DFT results

copper iron nitride (CuFe₅N₄) in Pmm2 by r²SCAN => ΔE_f -0.1 eV per atom
Cr₃Mn₂ intermetallic in I4/mmm by r2SCAN+rVV10 => crystallographic density D_x 6.81 g cm⁻³, signed distance to the hull of all other phases (positive above) 28 meV per atom, energy of cohesion 3.61 eV per atom, density of states at the Fermi level 0.44 per eV per atom
SrInAlO4 in Pnma by r²SCAN => crystallographic density D_x 5.97 g cm⁻³, signed distance to the hull of all other phases (positive above) 119 meV per atom, energy of cohesion 5.40 eV per atom
hafnium tungsten oxide (HfW₂O₆) in P2₁/c by r²SCAN => crystallographic density D_x 10.23 g cm⁻³, signed distance to the hull of all other phases (positive above) 23 meV per atom, energy of cohesion 7.02 eV per atom, density of states at the Fermi level 0.09 per eV per atom
Cs₃Mn₃InAsF₉ in P-42₁m by r²SCAN => maximal altermagnetic spin-splitting energy 0.48 eV, mean altermagnetic spin-splitting energy ⟨ΔE⟩ 0.144 eV, energy of the lowest non-altermagnetic order relative to the lowest altermagnetic order 0.2 meV per magnetic atom
K₄BN₂Cl in C2/m by r²SCAN => magnetization M 0.0 Bohr magnetons per atom
RbAgSnBi₂ intermetallic in Pnma, spin polarization neglected by r²SCAN => crystallographic density D_x 6.73 g cm⁻³, energy of cohesion 2.43 eV per atom, density of states at the Fermi level 0.098 per eV per atom
LuVBi₂ intermetallic in I4/mmm by r2SCAN+rVV10 => ΔE_f -0.2 eV per atom
chromium vanadium oxide (Cr₂VO₅) in P-1 by r²SCAN => largest site-resolved magnetic moment 2.42 μB, magnetisation μ_0M 1.02 T, FM stabilisation energy against the most favourable competing order 6 meV per magnetic atom
nickel iridium chloride (NiIrCl₅) in Immm by r2SCAN+U+rVV10 => ΔE_f -0.5 eV per atom
Y₃VPd₁₂ intermetallic in Im-3m, (111) slab by r²SCAN => γ_surf 1.5 J m-2
copper palladium oxide (Cu₃PdO₄) in Fmmm by r2SCAN+U => mean atomic volume 11 Å³/atom
lanthanum magnesium nitride (LaMg₃N₃) in I4₁32 by r²SCAN => mean atomic volume 15 Å³/atom
Ba₄Sc₂Cr₅HfGe₂VO₈ in P4/mmm by r²SCAN (remark: the magnetic order is undecided) => largest site-resolved magnetic moment 2.75 μB, magnetisation μ_0M 0.20 T, abs((N_↑ − N_↓)/(N_↑ + N_↓)) at E_F 52 %
AlOF in Pmn21 by r²SCAN => theoretical E_g^dir 5.39 eV
SbS₂F₆ in P2₁/c by r2SCAN+rVV10 => ΔE_f -1.9 eV per atom
SrCd2O3 in Cmcm by AFQMC on the volume (with the RPA's size correction) => bulk modulus K calculated with AFQMC 93 GPa, volume from auxiliary-field quantum Monte Carlo 16.76 Å³/atom, relative change in cell volume on going from DFT to auxiliary-field QMC -0.4 %
rubidium zirconium fluoride (Rb₅Zr₄F₂₁) in P2₁, (010) slab by r2SCAN+rVV10 => γ_surf 0.4 J m-2
TiIrSi in Pnma by r²SCAN => mean atomic volume 14 Å³/atom
chromium tantalum nitride (CrTa₃N₆) in Ia-3 by r²SCAN => mean atomic volume 11 Å³/atom
aluminum osmium oxide (AlOsO₄) in P-1 by r²SCAN => largest site-resolved magnetic moment 0.89 μB, magnetisation μ_0M 0.00 T
lithium beryllium phosphide (LiBe₄P₃) in I-4m2, (001) slab by r²SCAN (remark: may be polar) => γ_surf 1.2 J m-2
phosphonium bromide(112) surface in P4/nmm by r2SCAN+rVV10 => γ_surf 0.4 J m-2
LaSc2N3 in P1 by r²SCAN => crystallographic density D_x 5.33 g cm⁻³, signed distance to the hull of all other phases (positive above) 91 meV per atom, energy of cohesion 6.26 eV per atom
IrCu2Ag in P4mm by r²SCAN => magnetization M 0.0 Bohr magnetons per atom
Nd₃Tb₃CrBiTe(11-20) surface in P-6 by r²SCAN => γ_surf 0.8 J m-2
iron gallium germanide (Fe₆GaGe) in Fm-3m by r²SCAN => shear modulus μ 69 GPa, Young modulus 180 GPa
Ge₂Te in P6₃/mmc by r2SCAN+rVV10 => magnetization M 0.0 Bohr magnetons per atom
copper metasilicate in P2₁/c by r2SCAN+DMFT at 600 K, paramagnetic => highest DMFT-calculated instantaneous local moment along the quantization axis 0.96 μB, largest long-lived local moment of the paramagnet along a single axis from dynamical mean-field theory 0.91 μB
LiBrF₄ in P4/nmm by r²SCAN => crystallographic density D_x 2.69 g cm⁻³, signed distance to the hull of all other phases (positive above) 45 meV per atom, energy of cohesion 2.72 eV per atom
cesium praseodymium nitride (Cs₃PrN₂) in C2/m by r²SCAN => crystallographic density D_x 2.44 g cm⁻³, signed distance to the hull of all other phases (positive above) 121 meV per atom, density of states at the Fermi level 0.54 per eV per atom
zinc iron indium oxide (ZnFeInO₄) in P2₁/c by r2SCAN+U => largest site-resolved magnetic moment 3.83 μB, FM stabilisation energy against the most favourable competing order -120 meV per magnetic atom